First-principles data

Formula; Space group; System; Functional; Surface energy per unit area [J/m²]
WNiB; Pnma; (001) surface, no spin; r2SCAN meta-GGA; 3.30
monoclinic Ti2MnNiSi2; P21/m; (112) facet; r2SCAN+rVV10; 2.43